NiNb₆As₂ in #189 by r2SCAN → plasma frequency ω_p 2.80 eV, square root of the mean-square Fermi velocity 2.49 ×10⁵ m/s, product of resistivity and mean free path 17.1 ×10⁻¹⁶ Ω m², lowest free-carrier plasma energy 2.66 eV, maximum plasma energy ħω_p 3.06 eV, ρλ along the most favorable axis 13.7 ×10⁻¹⁶ Ω m²
La2Ni4PtAs3 in P-4m2 by r2SCAN → plasma frequency ω_p 3.25 eV, square root of the mean-square Fermi velocity 3.09 ×10⁵ m/s, product of resistivity and mean free path 15.5 ×10⁻¹⁶ Ω m², lowest free-carrier plasma energy 2.11 eV, maximum plasma energy ħω_p 3.69 eV, ρλ along the most favorable axis 12.7 ×10⁻¹⁶ Ω m²
GaY₄CTe in #63 by r2SCAN → plasma frequency ω_p 2.07 eV, square root of the mean-square Fermi velocity 2.72 ×10⁵ m/s, product of resistivity and mean free path 33.2 ×10⁻¹⁶ Ω m², lowest free-carrier plasma energy 1.83 eV, maximum plasma energy ħω_p 2.27 eV, ρλ along the most favorable axis 27.6 ×10⁻¹⁶ Ω m²
La₄SiBiTe₂ in #10 by r2SCAN+rVV10 → plasma frequency ω_p 3.07 eV, square root of the mean-square Fermi velocity 6.34 ×10⁵ m/s, product of resistivity and mean free path 33.4 ×10⁻¹⁶ Ω m², lowest free-carrier plasma energy 2.99 eV, maximum plasma energy ħω_p 3.14 eV, ρλ along the most favorable axis 32.5 ×10⁻¹⁶ Ω m²
MnAsSe in #14 by r2SCAN → plasma frequency ω_p 2.36 eV, square root of the mean-square Fermi velocity 4.35 ×10⁵ m/s, product of resistivity and mean free path 42.8 ×10⁻¹⁶ Ω m², lowest free-carrier plasma energy 2.02 eV, maximum plasma energy ħω_p 2.73 eV, ρλ along the most favorable axis 35.9 ×10⁻¹⁶ Ω m²
pyrite-type SiP2 in Pa-3 by r2SCAN → plasma frequency ω_p 2.81 eV, square root of the mean-square Fermi velocity 6.24 ×10⁵ m/s, product of resistivity and mean free path 39.9 ×10⁻¹⁶ Ω m²
In₃Pd₄Ti in #123 by r2SCAN → plasma frequency ω_p 4.37 eV, square root of the mean-square Fermi velocity 4.61 ×10⁵ m/s, product of resistivity and mean free path 13.4 ×10⁻¹⁶ Ω m², lowest free-carrier plasma energy 3.80 eV, maximum plasma energy ħω_p 4.63 eV, ρλ along the most favorable axis 12.6 ×10⁻¹⁶ Ω m²
La2YCoBi in P4/mmm by r2SCAN+rVV10 → plasma frequency ω_p 3.62 eV, square root of the mean-square Fermi velocity 4.31 ×10⁵ m/s, product of resistivity and mean free path 18.1 ×10⁻¹⁶ Ω m², lowest free-carrier plasma energy 2.69 eV, maximum plasma energy ħω_p 4.00 eV, ρλ along the most favorable axis 15.3 ×10⁻¹⁶ Ω m²
ScBiSe in #129 by r2SCAN+rVV10 → plasma frequency ω_p 5.03 eV, square root of the mean-square Fermi velocity 7.30 ×10⁵ m/s, product of resistivity and mean free path 15.3 ×10⁻¹⁶ Ω m², lowest free-carrier plasma energy 1.44 eV, maximum plasma energy ħω_p 6.07 eV, ρλ along the most favorable axis 10.6 ×10⁻¹⁶ Ω m²
Sr₉Ge₃N₂ in #164 by r2SCAN → plasma frequency ω_p 1.90 eV, square root of the mean-square Fermi velocity 2.97 ×10⁵ m/s, product of resistivity and mean free path 45.1 ×10⁻¹⁶ Ω m², lowest free-carrier plasma energy 1.81 eV, maximum plasma energy ħω_p 1.94 eV, ρλ along the most favorable axis 42.9 ×10⁻¹⁶ Ω m²
Cu6AuZn2 in C2/m by r2SCAN → plasma frequency ω_p 8.34 eV, square root of the mean-square Fermi velocity 11.1 ×10⁵ m/s, product of resistivity and mean free path 8.01 ×10⁻¹⁶ Ω m², lowest free-carrier plasma energy 8.08 eV, maximum plasma energy ħω_p 8.80 eV, ρλ along the most favorable axis 7.27 ×10⁻¹⁶ Ω m²
Rb3SnBiSb2 in Cm by r2SCAN+rVV10 → plasma frequency ω_p 0.30 eV, square root of the mean-square Fermi velocity 2.60 ×10⁵ m/s, lowest free-carrier plasma energy 0.23 eV, maximum plasma energy ħω_p 0.36 eV